Computed values

Ta2Si on GaSb(110) by DFT (r2SCAN) => interface energy 1.59 J/m²
Ta₅B₆ on a c-BN(001) substrate by DFT (r2SCAN) => interface energy 4.42 J/m²
VH2 on ZnO(0001) by DFT (r2SCAN) => interface energy -0.88 J/m²
platinum on an aluminum arsenide (001) substrate by DFT (r2SCAN) => interface energy -1.58 J/m²
YSn₃ on an aluminum nitride (0001) substrate by DFT (r2SCAN) => interface energy 0.58 J/m²
Zr₃Si₂ on a silicon(111) substrate, with interfacial Ga by DFT (r2SCAN) => interface energy 0.75 J/m²
cobalt monosilicide on a silicon(001) substrate, with interfacial Be by DFT (r2SCAN) => interface energy 1.50 J/m²
ErPt₂ on a diamond(110) substrate by DFT (r2SCAN) => interface energy 4.20 J/m²
TiIr on an AlGaN₂(101̄0) substrate by DFT (r2SCAN) => interface energy 0.46 J/m²
V₃Rh on a gallium nitride (0001̄) substrate by DFT (r2SCAN) => interface energy 1.19 J/m²
NbGa₃ on an InGaP₂(001) substrate by DFT (r2SCAN) => interface energy 0.74 J/m²
Al on CdSe(000-1) by DFT (r2SCAN) => interface energy 0.28 J/m²
zirconium monosilicide on a germanium(110) substrate by DFT (r2SCAN) => interface energy 0.35 J/m²
Zr₂Ga on a SiGe(001) substrate by DFT (r2SCAN) => interface energy -0.17 J/m²
LaZn₅ on an AlGaN₂(0001) substrate by DFT (r2SCAN) => interface energy 1.11 J/m²
YAu on a 6H-SiC(0001̄) substrate by DFT (r2SCAN) => interface energy 1.51 J/m²
Gd₃Si₅ on a gallium antimonide (001) substrate by DFT (r2SCAN) => interface energy 0.28 J/m²
rhodium dioxide on a gallium phosphide (110) substrate by DFT (r2SCAN) => interface energy -3.24 J/m²
trimolybdenum phosphide on an aluminum antimonide (001) substrate by DFT (r2SCAN) => interface energy 1.15 J/m²
AuIn₂ on a gallium nitride (0001̄) substrate by DFT (r2SCAN) => interface energy 1.53 J/m²
TaRh₃ on a gallium phosphide (001) substrate by DFT (r2SCAN) => interface energy -0.07 J/m²
lutetium monosilicide on a silicon(110) substrate, with interfacial Pt by DFT (r2SCAN) => interface energy 0.27 J/m²
tantalum disilicide on a silicon(001) substrate, with interfacial Sc by DFT (r2SCAN) => interface energy 1.24 J/m²
Cr3Si on GaN(10-10) by DFT (r2SCAN) => interface energy 2.54 J/m²
LaPb₃ on an InGaP₂(110) substrate by DFT (r2SCAN) => interface energy 0.09 J/m²
cobalt monosilicide on a silicon(111) substrate, with interfacial Pt by DFT (r2SCAN) => interface energy 0.99 J/m²
WIr₃ on a 3C-SiC(110) substrate by DFT (r2SCAN) => interface energy 2.05 J/m²
Ta₂AlC on a 4H-SiC(0001) substrate by DFT (r2SCAN) => interface energy 0.62 J/m²
nitinol on a silicon(001) substrate by DFT (r2SCAN) => interface energy -0.21 J/m²
Rh₂Si on a silicon(001) substrate, with interfacial Zr by DFT (r2SCAN) => interface energy 0.04 J/m²
ScPd on a germanium(110) substrate by DFT (r2SCAN) => interface energy 0.24 J/m²
palladium monosilicide on a silicon(001) substrate, with interfacial La by DFT (r2SCAN) => interface energy 0.58 J/m²